Calculated properties

We ran r2SCAN-D4/SMD//B3LYP-D4 on the aqueous cleavage of the Hf-O bond of Hf(OH)3-OAl(OH)2(H2O) (a cluster model of doped or mixed HfO2) by H3PO4 (microsolvated by 3 extra waters, 1 mol/L etchant, metal binds the entering ligand first) (remark: this method missed its lab check; the metal has fewer neighbors than in many solids, so may react far more easily than its film; the metal may hold too few waters; ωB97M-V's barriers on metals are below measured ones; forms with a further bridge, which can be much lower, were left out) and found that its Gibbs energy barrier at 25 °C (largest rise from the reactants or any minimum reached first) is 53.3 kJ/mol and its log10 of the Eyring rate per bond in s⁻¹ (25 °C, 1 mol/L of etchant) is 3.5.
When Ge–Si oxidation by H$_2$O$_2$(aq) in SiGe modeled as the Ge(SiH$_3$)(OH)$_2$-SiH$_3$ cluster (stepwise oxidative pathway, 1 M etchant, 4 added explicit waters) is calculated with ωB97M-V/SMD//B3LYP-D4 (remark: this method missed its lab check; ωB97M-V's barriers for Ge and SiGe are far above those from measured etch rates), the Gibbs energy barrier at 25 °C (largest rise from the reactants or any minimum reached first) is 92.8 kJ/mol, the log10 of the Eyring rate per bond in s⁻¹ (25 °C, 1 mol/L of etchant) is -3.5 and the log10 of the second-order Eyring rate constant per bond in L mol⁻¹ s⁻¹ (25 °C, dilute limit) is -3.5.
We ran r2SCAN-D4/SMD//B3LYP-D4 on Si–N bond rupture upon H$_3$PO$_4$ attack on the silicon nitride model compound Si(NHSiH$_3$)$_2$(NH$_2$)-NHSiH$_3$ in aqueous media (microsolvated by 3 extra waters, 1 mol/L etchant, associative route) (remark: this method missed its lab check; ωB97M-V's Si-N barriers are far below those from measured etch rates) and found that its Gibbs energy barrier at 25 °C (largest rise from the reactants or any minimum reached first) is 35.0 kJ/mol and its log10 of the Eyring rate per bond in s⁻¹ (25 °C, 1 mol/L of etchant) is 6.7.
When the aqueous cleavage of the Si-N bond of Si(NHSiH3)2F-NHSiH3 (a cluster model of silicon nitride) by H2SO4 (3 further explicit waters, etchant at 1 mol/L, its parts already together, a second alternative to the lowest path found, associative path) is calculated with PBE0-D3(BJ)/SMD//B3LYP-D4 (remark: this method missed its lab check; rough, as a constrained structure stands in for a saddle; ωB97M-V's Si-N barriers are far below those from measured etch rates), the Gibbs energy barrier at 25 °C (largest rise from the reactants or any minimum reached first) is 37.3 kJ/mol.
We ran ωB97M-V/C-PCM//B3LYP-D4 on the reaction of H$_3$PO$_4$(aq) with the low-k SiOCH model cluster Si(OSiH$_3$)(CH$_3$)$_2$-OSiH$_3$ that cleaves the Si–O bond (direct reaction in 1 M etchant without forming an adduct, 3 extra explicit solvent waters) (remark: this method missed its lab check) and found that its Gibbs energy barrier at 25 °C (largest rise from the reactants or any minimum reached first) is 99.8 kJ/mol and its log10 of the Eyring rate per bond in s⁻¹ (25 °C, 1 mol/L of etchant) is -4.7.
When Zr-N scission by HCl at an oxidized Zr nitride surface (aqueous, cluster model ZrF$_3$-NHZr(OH)$_3$) (reactants plus 3 explicit H2O, preformed etchant complex conc. 1 M, incoming group attaches to the metal first) is calculated with PBE0-D3(BJ)/SMD//B3LYP-D4 (remark: this method missed its lab check; the metal has fewer neighbors than in many solids, so may react far more easily than its film; the metal may hold too few waters; ωB97M-V's barriers on metals are below measured ones; forms with a further bridge, which can be much lower, were left out), the Gibbs energy barrier at 25 °C (largest rise from the reactants or any minimum reached first) is 58.0 kJ/mol and the log10 of the Eyring rate per bond in s⁻¹ (25 °C, 1 mol/L of preassociated etchant) is 2.6.
We ran ωB97M-V/SMD//B3LYP-D4 on the aqueous cleavage of the Ge-O bond of Ge(OH)3-OSiH3 (a cluster model of SiGe's oxide) by two HF (3 further explicit waters, etchant at 1 mol/L, its parts already together, associative path) (remark: this method missed its lab check) and found that its Gibbs energy barrier at 25 °C (largest rise from the reactants or any minimum reached first) is 38.9 kJ/mol and its log10 of the Eyring rate per bond in s⁻¹ (25 °C, 1 mol/L of preassociated etchant) is 6.0.
We ran ωB97M-V/SMD//B3LYP-D4 on the Ge(OSiH$_3$)$_2$(SiH$_3$)-SiH$_3$ + CH3C(O)OOH reaction in water (Ge–Si bond oxidation, cluster model of SiGe under native oxide) (1 M etchant plus 3 more explicit water molecules, one-step oxidation channel, not the lowest channel identified) (remark: this method missed its lab check; ωB97M-V's barriers for Ge and SiGe are far above those from measured etch rates) and found that its Gibbs energy barrier at 25 °C (largest rise from the reactants or any minimum reached first) is 92.3 kJ/mol.
We ran ωB97M-V/C-PCM//B3LYP-D4 on Si-O bond breaking by H$_2$F$_3$⁻(aq) in SiO$_2$ modeled as a Si(OH)$_3$-OSiH$_3$ cluster (microsolvated by 3 extra waters, 1 mol/L etchant, associative route) (remark: this method missed its lab check) and found that its Gibbs energy barrier at 25 °C (largest rise from the reactants or any minimum reached first) is 48.2 kJ/mol and its log10 of the Eyring rate per bond in s⁻¹ (25 °C, 1 mol/L of etchant) is 4.3.
We ran LC-ωPBE-D3(BJ)/SMD//B3LYP-D4 on Si–N bond cleavage in the silicon nitride cluster model Si(NH$_2$)$_3$-N(SiH$_3$)$_2$ by two HF molecules in aqueous solution (with 3 extra water molecules treated explicitly, 1 mol L⁻¹ preassembled etchant, via an associative pathway) (remark: this method missed its lab check; probably overstates the barrier, as another protonated group would leave first; another path, with a much lower barrier, may be taken instead; ωB97M-V's Si-N barriers are far below those from measured etch rates) and found that its Gibbs energy barrier at 25 °C (largest rise from the reactants or any minimum reached first) is 75.6 kJ/mol and its log10 of the Eyring rate per bond in s⁻¹ (25 °C, 1 mol/L of preassociated etchant) is -0.5.
We ran PBE0-D3(BJ)/SMD//B3LYP-D4 on the aqueous oxidation of the Si-H bond of Si(OSiH3)(SiH3)2-H (a cluster model of silicon's native oxide) by H2O2 (stepwise oxidative pathway, 1 M etchant, 3 added explicit waters) (remark: this method missed its lab check) and found that its Gibbs energy barrier at 25 °C (largest rise from the reactants or any minimum reached first) is 109.5 kJ/mol and its log10 of the Eyring rate per bond in s⁻¹ (25 °C, 1 mol/L of etchant) is -6.4.
We ran ωB97M-V/C-PCM//B3LYP-D4 on the aqueous cleavage of the Si-Br bond of SiH3-Br by OH⁻ (3 further explicit waters, etchant at 1 mol/L, direct path with no adduct) (remark: this method missed its lab check; rough, as its top isn't a saddle) and found that its Gibbs energy barrier at 25 °C (largest rise from the reactants or any minimum reached first) is 33.2 kJ/mol and its log10 of the Eyring rate per bond in s⁻¹ (25 °C, 1 mol/L of etchant) is 7.0.
When Si–H bond oxidation in SiF$_3$-H by aqueous H$_2$O$_2$ (stepwise oxidative pathway, 1 M etchant, 3 added explicit waters) is calculated with DLPNO-CCSD(T)/CBS//B3LYP-D4 plus ωB97M-V/SMD solvation (remark: this method missed its lab check), the Gibbs energy barrier at 25 °C (largest rise from the reactants or any minimum reached first) is 79.4 kJ/mol and the log10 of the Eyring rate per bond in s⁻¹ (25 °C, 1 mol/L of etchant) is -1.1.
When the aqueous oxidation of the Si-Si bond of SiH2-SiH2 in the ring SiH2(SiH2)3 (a cluster model of amorphous silicon) by HO2⁻ (3 further explicit waters, etchant at 1 mol/L, a second alternative to the lowest path found, multistep oxidation) is calculated with PBE0-D3(BJ)/SMD//B3LYP-D4 (remark: this method missed its lab check), the Gibbs energy barrier at 25 °C (largest rise from the reactants or any minimum reached first) is 41.0 kJ/mol.
We ran ωB97M-V/SMD//B3LYP-D4 on the aqueous cleavage of the Si-Si bond of Si(BH3⁻)(SiH3)(OH)-SiH3 (a cluster model of silicon with boron) by HF2⁻ (direct reaction in 1 M etchant without forming an adduct, 3 extra explicit solvent waters) (remark: this method missed its lab check; continuum solvation is poor at so high a charge) and found that its Gibbs energy barrier at 25 °C (largest rise from the reactants or any minimum reached first) is 83.7 kJ/mol, its log10 of the Eyring rate per bond in s⁻¹ (25 °C, 1 mol/L of etchant) is -1.9 and its log10 of the second-order Eyring rate constant per bond in L mol⁻¹ s⁻¹ (25 °C, dilute limit) is -1.9.
We ran r2SCAN-D4/SMD//B3LYP-D4 on the aqueous oxidation of the Si-C bond of Si(OH)3-CH2SiH3 (a cluster model of SiC or SiCO) by H2O2 (stepwise oxidative pathway, 1 M etchant, 3 added explicit waters) (remark: this method missed its lab check) and found that its Gibbs energy barrier at 25 °C (largest rise from the reactants or any minimum reached first) is 115.0 kJ/mol and its log10 of the Eyring rate per bond in s⁻¹ (25 °C, 1 mol/L of etchant) is -7.4.
When acid hydrolysis of the Ge–Te bond in the GeTe cluster model GeH$_2$(OH)-TeGeH$_3$ by aqueous H$_3$O⁺ (direct reaction in 1 M etchant without forming an adduct, 3 extra explicit solvent waters) is calculated with ωB97M-V/C-PCM//B3LYP-D4 (remark: this method missed its lab check; probably too high, as the hydronium must stay beside the bond), the Gibbs energy barrier at 25 °C (largest rise from the reactants or any minimum reached first) is 125.6 kJ/mol and the log10 of the Eyring rate per bond in s⁻¹ (25 °C, 1 mol/L of etchant) is -9.2.
We ran LC-ωPBE-D3(BJ)/SMD//B3LYP-D4 on the aqueous cleavage of the Ge-Ge bond of GeH(GeH3)2-GeH3 (a cluster model of germanium) by HF2⁻ (3 further explicit waters, etchant at 1 mol/L, an alternative to the lowest path found, direct path with no adduct) (remark: this method missed its lab check; rough, as a constrained structure stands in for a saddle; ωB97M-V's barriers for Ge and SiGe are far above those from measured etch rates) and found that its Gibbs energy barrier at 25 °C (largest rise from the reactants or any minimum reached first) is 177.4 kJ/mol.
When Si-N bond breaking by H2O (aqueous, Si3N4 cluster model Si(OH)$_3$-NH$_2$) (no further explicit waters, etchant at 1 mol/L, associative path) is calculated with PBE0-D3(BJ)/SMD//B3LYP-D4 (remark: this method missed its lab check; ωB97M-V's Si-N barriers are far below those from measured etch rates), the Gibbs energy barrier at 25 °C (largest rise from the reactants or any minimum reached first) is 84.7 kJ/mol and the log10 of the Eyring rate per bond in s⁻¹ (25 °C, in pure water) is -2.0.
We ran LC-ωPBE-D3(BJ)/SMD//B3LYP-D4 on the aqueous cleavage of the Ge-N bond of Ge(OH)3-NH2 (a cluster model of the oxidised surface of a nitride of Ge) by OH⁻ (3 further explicit waters, etchant at 1 mol/L, associative path) (remark: this method missed its lab check) and found that its Gibbs energy barrier at 25 °C (largest rise from the reactants or any minimum reached first) is 33.8 kJ/mol and its log10 of the Eyring rate per bond in s⁻¹ (25 °C, 1 mol/L of etchant) is 6.9.
We ran LC-ωPBE-D3(BJ)/SMD//B3LYP-D4 on the reaction of H3O⁺(aq) with the AlAs model cluster AlCl2(H2O)-AsH2 that hydrolyzes the Al–As bond (1 M etchant, +3 explicit H2O, hydrolytic cleavage) (remark: this method missed its lab check; the metal has fewer neighbors than in many solids, so may react far more easily than its film; the metal may hold too few waters; ωB97M-V's barriers on metals are below measured ones) and found that its Gibbs energy barrier at 25 °C (largest rise from the reactants or any minimum reached first) is 34.0 kJ/mol and its log10 of the Eyring rate per bond in s⁻¹ (25 °C, 1 mol/L of etchant) is 6.8.
We ran ωB97M-V/C-PCM//B3LYP-D4 on the aqueous cleavage of the Si-Cl bond of Si(OH)3-Cl by HF (3 further explicit waters, etchant at 1 mol/L, an alternative to the lowest path found, associative path) (remark: this method missed its lab check) and found that its Gibbs energy barrier at 25 °C (largest rise from the reactants or any minimum reached first) is 52.7 kJ/mol.
We ran LC-ωPBE-D3(BJ)/SMD//B3LYP-D4 on Ga–P bond cleavage in Ga(OH)$_2$(H$_2$O)-PH$_2$ (a cluster model of GaP) by HF in aqueous solution (alternative path (not the lowest found) with the incoming ligand adding to the metal first, 6 extra explicit waters, 1 M etchant) (remark: this method missed its lab check; the metal has fewer neighbors than in many solids, so may react far more easily than its film; the metal may hold too few waters; ωB97M-V's barriers on metals are below measured ones) and found that its Gibbs energy barrier at 25 °C (largest rise from the reactants or any minimum reached first) is 58.0 kJ/mol.
When the aqueous cleavage of the Ge-H bond of GeH(GeH3)2-H (a cluster model of germanium) by water (helped by ethylenediamine) (3 extra explicit H2O, [etchant] = 1 M, direct, adduct-free alternative to the lowest pathway found) is calculated with ωB97M-V/C-PCM//B3LYP-D4 (remark: this method missed its lab check; ωB97M-V's barriers for Ge and SiGe are far above those from measured etch rates), the Gibbs energy barrier at 25 °C (largest rise from the reactants or any minimum reached first) is 164.6 kJ/mol.
When W–O bond cleavage in WO$_2$(OH)-OWO$_2$OH (a cluster model of WO$_3$) by H$_3$PO$_4$ in aqueous solution (microsolvated by 3 extra waters, 1 mol/L etchant, metal binds the entering ligand first) is calculated with ωB97M-V/SMD//B3LYP-D4 (remark: this method missed its lab check; rough, as its top isn't a saddle; the metal has fewer neighbors than in many solids, so may react far more easily than its film; the metal may hold too few waters; ωB97M-V's barriers on metals are below measured ones; forms with a further bridge, which can be much lower, were left out), the Gibbs energy barrier at 25 °C (largest rise from the reactants or any minimum reached first) is 43.4 kJ/mol and the log10 of the Eyring rate per bond in s⁻¹ (25 °C, 1 mol/L of etchant) is 5.2.
When acid hydrolysis of the V–O bond in the V$_2$O$_5$ cluster model VO(OH)$_2$-OVO(OH)$_2$ by aqueous H$_3$O⁺ (with 3 extra water molecules treated explicitly, 1 mol L⁻¹ etchant, via hydrolysis) is calculated with ωB97M-V/SMD//B3LYP-D4 (remark: this method missed its lab check; probably too high, as the hydronium must stay beside the bond; the metal has fewer neighbors than in many solids, so may react far more easily than its film; the metal may hold too few waters; ωB97M-V's barriers on metals are below measured ones; forms with a further bridge, which can be much lower, were left out), the Gibbs energy barrier at 25 °C (largest rise from the reactants or any minimum reached first) is 71.6 kJ/mol and the log10 of the Eyring rate per bond in s⁻¹ (25 °C, 1 mol/L of etchant) is 0.3.
When the aqueous cleavage of the Si-O bond of Si(OH)-O at a corner of the cube Si8O12, whose other corners bear H (a cluster model of SiO2) by HF with H3O⁺ (with 3 extra water molecules treated explicitly, 1 mol L⁻¹ preassembled etchant, via an associative pathway) is calculated with LC-ωPBE-D3(BJ)/SMD//B3LYP-D4 (remark: this method missed its lab check), the Gibbs energy barrier at 25 °C (largest rise from the reactants or any minimum reached first) is 86.5 kJ/mol and the log10 of the Eyring rate per bond in s⁻¹ (25 °C, 1 mol/L of preassociated etchant) is -2.4.
We ran ωB97M-V/C-PCM//B3LYP-D4 on the cleavage of the Si–O bond by H$_2$O$_2$ (O–O bond retained) in water for the Si(OSiH$_3$)$_2$(OH)-OSiH$_3$ cluster model of SiO$_2$ (microsolvated by 3 extra waters, 1 mol/L etchant, associative route) (remark: this method missed its lab check) and found that its Gibbs energy barrier at 25 °C (largest rise from the reactants or any minimum reached first) is 87.2 kJ/mol and its log10 of the Eyring rate per bond in s⁻¹ (25 °C, 1 mol/L of etchant) is -2.5.
We ran ωB97M-V/SMD//B3LYP-D4 on the aqueous cleavage of the Ge-Ge bond of GeH3-GeH3 (a cluster model of germanium) by water (3 further explicit waters, in pure water, direct path with no adduct) (remark: this method missed its lab check; rough, as its top isn't a saddle; ωB97M-V's barriers for Ge and SiGe are far above those from measured etch rates) and found that its Gibbs energy barrier at 25 °C (largest rise from the reactants or any minimum reached first) is 165.8 kJ/mol and its log10 of the Eyring rate per bond in s⁻¹ (25 °C, in pure water) is -16.3.
We ran r2SCAN-D4/SMD//B3LYP-D4 on the aqueous cleavage of the Si-O bond of Si(OH)3-OB(OH)3⁻ (a cluster model of borosilicate glass) by HF (3 further explicit waters, etchant at 1 mol/L, associative path) (remark: this method missed its lab check) and found that its Gibbs energy barrier at 25 °C (largest rise from the reactants or any minimum reached first) is 57.8 kJ/mol and its log10 of the Eyring rate per bond in s⁻¹ (25 °C, 1 mol/L of etchant) is 2.7.
When the aqueous cleavage of the Si-Sb bond of SiH2(OH)-SbH2 (a cluster model of antimony-doped silicon) by water (direct pathway with no adduct intermediate, in pure water, 3 extra water molecules treated explicitly) is calculated with LC-ωPBE-D3(BJ)/SMD//B3LYP-D4 (remark: this method missed its lab check), the Gibbs energy barrier at 25 °C (largest rise from the reactants or any minimum reached first) is 66.2 kJ/mol and the log10 of the Eyring rate per bond in s⁻¹ (25 °C, in pure water) is 1.2.
When Mo–O bond cleavage in MoO$_2$(OH)-OMoO$_2$OH (a cluster model of MoO$_3$) by HF in aqueous solution (microsolvated by 3 extra waters, 1 mol/L etchant, metal binds the entering ligand first) is calculated with r2SCAN-D4/SMD//B3LYP-D4 (remark: this method missed its lab check; the metal has fewer neighbors than in many solids, so may react far more easily than its film; the metal may hold too few waters; ωB97M-V's barriers on metals are below measured ones; forms with a further bridge, which can be much lower, were left out), the Gibbs energy barrier at 25 °C (largest rise from the reactants or any minimum reached first) is 45.6 kJ/mol and the log10 of the Eyring rate per bond in s⁻¹ (25 °C, 1 mol/L of etchant) is 4.8.